Calculations on Au₆In₃Li₇Mg₃Na₂Sn₃ [#156] with r2SCAN+rVV10 yield a crystal density of 7.91 g/cm³, an energy relative to the most stable decomposition products of 22 meV atom⁻¹, a cohesive energy per atom of 2.98 eV atom⁻¹ and a D(EF) of 0.23 per eV per atom.